{"formula": "spinel CdCr2S4", "sg": "Fd-3m", "case": "P substituting for S, 12.5% P", "xc": "vdW-DF-cx", "net spin magnetization integrated over the cell [μ_B]": 11, "maximum local spin moment [μ_B]": 2.860}
{"formula": "CaNi4Si6", "sg": "I-42m", "case": "Sn substituting for Si (8-fold site), 1 in 18", "xc": "r²SCAN+SOC", "mean density of states in a window of roughly ±0.4 eV centred on EF [states/eV per atom]": 0.337}
{"formula": "hexagonal TiCoAl", "sg": "P6₃/mmc", "case": "(10-10)-oriented surface, 7.2 Å film", "xc": "r2SCAN", "mean density of states in a window of roughly ±0.2 eV centred on EF [states/eV per atom]": 0.561}
{"formula": "orthorhombic Sc₅Sb₄Se", "sg": "Immm", "xc": "MS1", "mean density of states in a window of roughly ±0.4 eV centred on EF [states/eV per atom]": 0.272}